Q: What does PBE0-D3(BJ) on r²SCAN+rVV10 geometries give for the reaction Si-H + H2S → Si-SH + H2 of one molecule with one Si-H bond in amorphous Si₄₄N₆₂H₂₆ (a model of SiN:H at 20 at.% H concentration) (minimum from a search over such bonds) (remark: the same calculation in r2SCAN+rVV10 missed its lab check on reaction energies; the glass is a bond-switching model)?
A: The E(reacted glass) + E(gas-phase by-product) − E(pristine glass) − E(gas-phase reactant) is -0.98 eV.

Task: estimate the rev-vdW-DF2 result for the reaction Mo(OH)Cl2* → MoCl2* + OH* on Mo/N-terminated β-Mo2N(001) (remark: this method puts whole depositions too far uphill).
Answer: surface reaction energy ΔE, each adsorbate in its own cell 0.22 eV

Task: estimate the optB88-vdW//r²SCAN+rVV10 result for the reaction O-H* + AlMe3 → O-AlMe2* + CH4 (AlMe3 = trimethylaluminium) on amorphous Al₂O₃ film surface with an areal OH density of 7.2/nm² (simulation cell cross-section 1.11 nm²) (remark: not checked against measurements; one patch of a glass that a learned potential made; the slab has a lower form).
Answer: final-state energy with products adsorbed, relative to reactants at infinite separation -3.58 eV, energy of the separated products relative to the separated reactants -3.31 eV and E_des of the gaseous product 0.27 eV

Q: What does r²SCAN+rVV10 give for the reaction O-H* + O-HfBr3* → (O)2HfBr2* + HBr (later ligand exchange; following O-H* + HfBr4 → O-HfBr3* + HBr; the grafted Hf is bonded to two O and one OH of the surface) on hydroxylated m-HfO₂(1̄11), OH_t = 2.3 nm⁻² and OH_br = 2.3 nm⁻² (t = terminal, br = bridging) (periodic surface cell, 1.31 nm²) (remark: not checked against measurements; other bonds change too)?
A: The E_rxn to fully separated products is 2.54 eV, the reaction energy ΔE before by-product desorption, products adsorbed is 1.90 eV and the desorption energy of the gas-phase product is 0.63 eV.

Task: estimate the r²SCAN on r²SCAN+rVV10 geometries result for the reaction Sr-O + H2O → Sr-OH + H-O of one molecule with one Sr-O bond in SrTiO₃ with an amorphous structure (site: one bond selected for low TS energy, length: 2.76 Å, attacked Sr neighbours: 7 O, leaving O neighbours: 2 Ti + 2 Sr, angles to the bond at O: 93°, 95°, 135°) (remark: the same calculation in r2SCAN+rVV10 missed its lab check on reaction energies; a learned potential made the glass; other bonds change too; the search is unsure in glasses with a metal; the attacked bond doesn't fully break).
Answer: ΔEr with respect to the isolated gas molecule and the empty glass host (exothermic if < 0) -0.58 eV

Q: What does optB88-vdW//rev-vdW-DF2 give for the Langmuir–Hinshelwood step Al(CH₃)₃Cl* + RuCl₃* → Al(CH₃)₂Cl* + Ru(CH₃)Cl₃* on Ru(0001) (remark: this method puts whole depositions too far uphill; a bond is so stretched that an adsorbate may be little more than its pieces)?
A: The surface reaction energy ΔE, each adsorbate in its own cell is 0.03 eV.

Task: estimate the r²SCAN+rVV10 result for the reaction H* + H* → H2(g) (recombinative desorption) at two neighbouring rebonded atoms at a step's foot (Si-H and Si-H) on hydrogen-terminated Si(001)-2×1 surface with SB steps in the rebonded configuration (periodic surface cell, 4.73 nm²) (remark: not checked against measurements).
Answer: E_rxn to fully separated products 2.33 eV, reaction energy ΔE before by-product desorption, products adsorbed 2.28 eV and desorption energy of the gas-phase product 0.05 eV

Q: What does rev-vdW-DF2 give for Ti(CH₃CH(CH₂)CH₃)I3* → TiI₃* + CH₃CH(CH₂)CH₃* on the Al-terminated Al₃Ti(110) surface (remark: this method puts whole depositions too far uphill)?
A: The surface reaction energy ΔE, each adsorbate in its own cell is -0.05 eV.